| crystal | space group | functional | ε$_1$ at 633 nm | Im(ε) at 633 nm |
|---|---|---|---|---|
| Rh$_4$Sc$_3$Ge | P4/mmm | r2SCAN | -0.10 | 13 |
| Ir$_5$Mg | R32 | r2SCAN | -3.1 | 34 |
| Al$_4$PtCa$_2$Ge$_2$ | I4/mmm | r2SCAN | 19 | 14 |
| W$_3$TiN$_4$ | Pm$\bar{3}$m | r2SCAN | -34 | 8.8 |